First-principles data

According to r2SCAN, Ti2VTe4 (P-1) (+1.6% biaxial strain in the (001) plane) (remark: doubtful) has a total energy per atom referenced to zero strain of 3.609 meV per atom and a half-trace of the in-plane stress tensor (compression negative) of 1.428 GPa.
According to PET-MAD-S 1.6 (machine-learned potential), SnCd4Se4Te (R3m) (+2.4% biaxial strain in the (0001) plane) has a total energy per atom referenced to zero strain of 8.256 meV per atom and a half-trace of the in-plane stress tensor (compression negative) of 2.179 GPa.
At the SG4 level, intermetallic RuAl$_2$ (I4/mmm, #139) (+0.75% biaxial strain in the (100) plane) shows a total energy per atom referenced to zero strain of 1.521 meV per atom and a half-trace of the in-plane stress tensor (compression negative) of 2.452 GPa.
At the PET-OMAD-S (machine-learned potential) level, intermetallic WV$_4$ (I4/m, #87) (+1% biaxial strain in the (001) plane) shows a total energy per atom referenced to zero strain of 1.838 meV per atom and a half-trace of the in-plane stress tensor (compression negative) of 2.197 GPa.
According to MACE-MPA-0 (machine-learned potential), thallium telluride (Tl$_2$Te) (P$\bar{3}$m1, #164) (+1.5% biaxial strain in the (0001) plane) has a total energy per atom referenced to zero strain of 0.968 meV per atom and a half-trace of the in-plane stress tensor (compression negative) of 0.267 GPa.
According to PET-OMat-S (machine-learned potential), ordered In$_{0.5}$Ga$_{0.5}$Sb (P4/mmm, #123) (+2% uniaxial strain along [110]) has a total energy per atom referenced to zero strain of 3.147 meV per atom and a uniaxial tensile stress (negative in compression) of 1.815 GPa.
According to Stillinger-Weber (force field), zinc selenide (ZnSe) (R3m, #160) (+1.5% biaxial strain in the (0001) plane, other dimensions held) has a total energy per atom referenced to zero strain of 4.729 meV per atom and a half-trace of the in-plane stress tensor (compression negative) of 2.236 GPa.
At the PBEsol level, strontium copper oxide (SrCuO$_2$) (Cmcm, #63) (+2% uniaxial strain along [010], other dimensions held) (remark: doubtful) shows a total energy per atom referenced to zero strain of 3.146 meV per atom and a uniaxial tensile stress (negative in compression) of 3.860 GPa.